Simulation summary

| formula | system | method | remark | result |
|---|---|---|---|---|
| O at the coincidence interface of Ru(0001) with Ti(0001) | one solute atom per 1.01 nm², matched at 16:13 surface cells, rotated by 13.9°, Ti strained by 2.2% and 2.2% | RPBE | the same calculation in r2SCAN missed its lab check; an idealized interface, with no sites tried inside the Ti; a lower structure may exist; the conductor would break within itself first | Rice-Wang ΔW_sep per solute, solute retained on the cleaved Ti surface (< 0 embrittling) -1.51 eV |
| interstitial N at the coincidence interface of Pnma NiSi(010) with two sheets of graphene | one solute atom per 1.13 nm², matched at 4:21 surface cells, rotated by 12.6°, graphene strained by 2.4% and 1% | RPBE+D4 | the same calculation in r2SCAN missed its lab check; an idealized interface, with no sites tried inside the graphene | Rice-Wang embrittlement energy per solute atom, signed negative for embrittlers and positive for cohesion enhancers, solute ending up on the NiSi fracture surface 0.06 eV |
| Cl substituting for Si at the coincidence interface of tetragonal WSi2(110) with Ti-terminated TiN(111) | one solute atom per 0.71 nm², matched at 4:9 surface cells, rotated by 0.2°, TiN strained by 1.2% and 0.4% | RPBE | the same calculation in r2SCAN missed its lab check; an idealized interface, with no sites tried inside the TiN; the conductor would break within itself first | Rice-Wang embrittlement energy per solute atom, signed negative for embrittlers and positive for cohesion enhancers, solute ending up on the TiN fracture surface -4.83 eV |
| S substituting for Ni at the metastable form of the coincidence interface of NiAl(110) with N-terminated wurtzite AlN(000-1) | one solute atom per 0.93 nm², matched at 8:11 surface cells, rotated by 12.4°, AlN strained by 3.7% and -2.7% | RPBE | the same calculation in r2SCAN missed its lab check; an idealized interface, with no sites tried inside the AlN; the clean interface may be only metastable; a lower, rearranged form isn't counted; the conductor would break within itself first; the fracture surfaces are metastable; includes a transfer of charge that parted faces wouldn't have | Rice-Wang embrittlement energy per solute atom, signed negative for embrittlers and positive for cohesion enhancers, solute ending up on the AlN fracture surface -1.64 eV |
| O at the Σ9 symmetric tilt grain boundary with [1-10] tilt axis and (221) habit plane in fcc Ir | one solute atom per 0.89 nm² | DFT-r2SCAN | only its sign was checked against measurements | ΔW_sep per solute atom (Rice-Wang), solute at the most stable site of either fracture surface, negative for embrittlement -3.46 eV; solute-induced change in work of separation, with the solute at its most stable site on either fracture surface -0.62 J/m^2 |
| interstitial C at the Σ7 (321)[-111] symmetric tilt grain boundary in CsCl-type RuAl | one solute atom per 1.00 nm² | DFT-PBEsol | not checked against measurements | ΔW_sep per solute atom (Rice-Wang), solute at the most stable site of either fracture surface, negative for embrittlement -0.36 eV |
| Cl substituting for Sc at the coincidence interface of Al3Sc(111) with Ti-terminated TiN(111) | one solute atom per 0.87 nm², matched at 1:4 surface cells, rotated by 0°, TiN strained by -3.4% and -3.4% | DFT-PBEsol | the same calculation in r2SCAN missed its lab check; an idealized interface, with no sites tried inside the TiN; the conductor would break within itself first | Rice-Wang embrittlement energy per solute atom, signed negative for embrittlers and positive for cohesion enhancers, solute ending up on the TiN fracture surface -1.95 eV |
| Sn segregated at the Σ5 (310)[001] symmetric tilt grain boundary in fcc Au | one solute atom per 0.54 nm² | DFT-PBEsol | only its sign in r2SCAN was checked against measurements | ΔW_sep per solute atom (Rice-Wang), solute at the most stable site of either fracture surface, negative for embrittlement -0.47 eV |
| Ge at the Σ5 (001) twist grain boundary in bcc Mo | one solute atom per 0.99 nm² | RPBE | only its sign in r2SCAN was checked against measurements | ΔW_sep per solute atom (Rice-Wang), solute at the most stable site of either fracture surface, negative for embrittlement -1.47 eV |
| interstitial O at the (211) twin boundary in C11b WSi2 | one solute atom per 0.85 nm² | RPBE | not checked against measurements | change in ideal work of separation per segregant atom, Rice-Wang thermodynamic model, segregant remaining at its as-fractured site (negative if embrittling) -2.30 eV |
| Ni at the [1-100](11-21) STGB in hcp Ru (tilt axis [1-100], boundary plane (11-21)) | one solute atom per 0.84 nm² | DFT-r2SCAN | only its sign was checked against measurements; the host has moments that may be an artifact | ΔW_sep per solute atom (Rice-Wang), solute at the most stable site of either fracture surface, negative for embrittlement -0.44 eV; solute-induced change in work of separation, with the solute at its most stable site on either fracture surface -0.08 J/m^2 |
| Mn substituting for Al at the Σ5 (310)[001] symmetric tilt grain boundary in θ-CuAl2 | one solute atom per 0.91 nm² | DFT-r2SCAN | not checked against measurements | ΔW_sep per solute atom (Rice-Wang), solute at the most stable site of either fracture surface, negative for embrittlement 0.23 eV; solute-induced change in work of separation, with the solute at its most stable site on either fracture surface 0.04 J/m^2; solute segregation energy to the free surface of CuAl2, substitutional bulk reference, most favourable site on either fracture surface (negative favours segregation) -0.17 eV |